DFT results

r2SCAN+rVV10 predicts that polar orthorhombic ZrO₂ (space group 29) with cation-site Mg at 6.25% and compensating O vacancies on 3.12% of the O sublattice (+2% biaxial strain relative to the polar phase's (111) plane, lowest-energy orientation for this phase, one Zr₃₀Mg₂O₆₂ SQS cell) (remark: not checked against measurements; the best-oriented polar phase is strongly distorted) has an energy with respect to the monoclinic-phase film of -20.5 meV per formula unit.